We ran r2SCAN and r2SCAN+rVV10 on P$_2$TeSe$_6$ (R3, rhombohedral) (remark: signs depend on the cell's orientation) and found that its electronic contribution to the electro-optic coefficient r33 is -5.28 pm/V, its electronic contribution to the electro-optic coefficient r22 is 2.01 pm/V, its electronic contribution to the electro-optic coefficient r41 is 0.00 pm/V, its electronic contribution to the electro-optic coefficient r51 is -0.55 pm/V, its electronic contribution to the electro-optic coefficient r13 is -0.32 pm/V and its electronic contribution to the electro-optic coefficient r11 is -0.09 pm/V.

We ran DFT (r2SCAN) on ZnGaON (Pmc2$_1$, orthorhombic) (remark: signs depend on the cell's orientation) and found that its electronic contribution to the electro-optic coefficient r13 is 2.56 pm/V, its electronic contribution to the electro-optic coefficient r51 is 2.53 pm/V, its electronic contribution to the electro-optic coefficient r33 is 0.98 pm/V, its electronic contribution to the electro-optic coefficient r23 is 0.43 pm/V and its electronic contribution to the electro-optic coefficient r42 is 0.42 pm/V.

When InGa3N4 (P-43m) is calculated with DFT (r2SCAN) (remark: signs depend on the cell's orientation), the electronic contribution to the electro-optic coefficient r41 is -0.16 pm/V.

When PO$_2$F (P2$_1$2$_1$2$_1$, orthorhombic) is calculated with r2SCAN and r2SCAN+rVV10 (remark: signs depend on the cell's orientation), the electronic contribution to the electro-optic coefficient r41 is 0.05 pm/V, the electronic contribution to the electro-optic coefficient r63 is 0.05 pm/V and the electronic contribution to the electro-optic coefficient r52 is 0.05 pm/V.

When BaSr$_3$Bi$_2$O (I4mm, tetragonal) is calculated with r2SCAN and r2SCAN+rVV10 (remark: signs depend on the cell's orientation), the electronic contribution to the electro-optic coefficient r13 is -0.93 pm/V, the electronic contribution to the electro-optic coefficient r33 is 0.99 pm/V and the electronic contribution to the electro-optic coefficient r51 is -1.02 pm/V.

When Al$_2$CO (Pna2$_1$, orthorhombic) is calculated with DFT (r2SCAN) (remark: signs depend on the cell's orientation), the electronic contribution to the electro-optic coefficient r33 is 0.47 pm/V, the electronic contribution to the electro-optic coefficient r42 is -0.04 pm/V, the electronic contribution to the electro-optic coefficient r23 is -0.04 pm/V, the electronic contribution to the electro-optic coefficient r13 is 0.16 pm/V and the electronic contribution to the electro-optic coefficient r51 is 0.15 pm/V.

We ran r2SCAN and r2SCAN+rVV10 on HgBeTe2 (P-4m2) (remark: signs depend on the cell's orientation) and found that its electronic contribution to the electro-optic coefficient r51 is 3.44 pm/V and its electronic contribution to the electro-optic coefficient r13 is 3.59 pm/V.

We ran r2SCAN and r2SCAN+rVV10 on Ga$_2$S$_3$ (I4$_1$md, tetragonal) (remark: signs depend on the cell's orientation) and found that its electronic contribution to the electro-optic coefficient r33 is -1.26 pm/V, its electronic contribution to the electro-optic coefficient r51 is 0.37 pm/V and its electronic contribution to the electro-optic coefficient r13 is 0.36 pm/V.